amorphous InGaZnO4 generated with a cooling rate of 3 K/ps, Ga atom (bonded to 4 O; 3.61 Å from the defect) at interstitial H (charge +1; as a hydroxyl; nearest metals Zn at 2.4 Å, Zn at 2.5 Å, In at 2.6 Å, Ga at 2.9 Å and In at 3.0 Å) / r2SCAN (remark: not checked against measurements; a learned potential made the glass; includes a lasting rearrangement of the glass; without the cell's charged background, about 0.2 eV higher per unit of positive charge; with the core hole its sign may differ) / Ga 1s binding energy shift in the initial-state approximation, relative to the Ga mean in the pristine film: 0.00 eV / initial-state Ga 1s core-level shift (CLS) from the same atom's binding energy in the pristine structure: 0.13 eV